Computed values

Compound; Case; Theory; Remark; C_Q(¹¹⁵In) [MHz]
InGaZnO4 (amorphous, low density, 5.24 g/cm³); In atom (bonded to 5 O at 2.11 to 2.29 Å), quenched structure 1, no defects; HSE06 on r2SCAN geometries; "such values missed their lab check, which had only other elements; a learned potential made the glass"; 376